First-principles data

Sc₄BiSb₃S₄ (I4mm) / DFT-PBEsol / bulk modulus: 64 GPa
LaZr₃N₄ (Cmmm) / DFT-r2SCAN / electron-phonon coupling constant λ: 0.726 / electrons' mean free path at 300 K: 4.692 nm